Simulation summary

Crystal  Space group  Case  Method  Remark  Result
wurtzite cadmium selenide  P6₃mc, no. 186  point defect Si_Se, 1 in 18  r2SCAN+D3(BJ)  doubtful: it includes the strain energy of another functional's geometry  substitution energy 4.36 eV
rhombohedral Mn₃CrTa₂  R3̄m, no. 166  point defect Zn_Mn, 16.7% Zn  r2SCAN meta-GGA  doubtful  lattice constant a 4.984 Å; lattice constant c 11.71 Å; mean distance from the doped site to its 6 nearest neighbours 2.498 Å; change in volume per atom 1.144 %
triclinic SnSi₄CGe₄  P1, no. 1  -  r2SCAN meta-GGA  -  electron effective mass 0.27 m_e
CaLa9Y2  P4/mmm  neutral Ca interstitial, 24-atom cell  r2SCAN meta-GGA  -  largest shift of a host atom 3.033 Å
(110) tetragonal Ni₄CoFe₅ surface  P4/mmm, no. 123  7.0 Å film  HSE06 hybrid DFT  doubtful: it includes the strain energy of another functional's geometry  surface energy 1.93 J/m2
monoclinic Lu₃Y₂LaO₉  Cm, no. 8  neutral point defect Laᵢ, 30-atom cell, from the pure elements  DFT (PBEsol)  -  formation energy 6.02 eV
orthorhombic Pb₅Sn₃Ru  Amm2, no. 38  -  vdW-DF2  -  formation energy 0.12 eV/atom
(100) tetragonal TiSrN₂ surface  P4/nmm, no. 129  13.5 Å film  r2SCAN meta-GGA  -  electron affinity 2.03 eV
CoPt5  Cmmm  -  r2SCAN+rVV10  -  density of states within about 0.2 eV of the Fermi level 0.925 states/eV per atom; spin polarisation near the Fermi level -12.74 %; largest spin moment on one atom 2.328 μB
filled skutterudite Fe₄ThP₁₂  -  neutral point defect v_Fe, 34-atom cell, from the pure elements  r2SCAN meta-GGA  -  formation energy 4.91 eV
(001) orthorhombic Y₂LaMg₂ surface  Cmcm, no. 63  11.0 Å film  HSE06 hybrid DFT  doubtful: it includes the strain energy of another functional's geometry  surface energy 0.92 J/m2
HfTiC2  R3m  B substituting for C (site 7 of 8), 4.17% B  r2SCAN meta-GGA  -  lattice constant a 3.186 Å; lattice constant c 62.15 Å; mean distance from the doped site to its 6 nearest neighbours 2.298 Å; change in volume per atom 0.437 %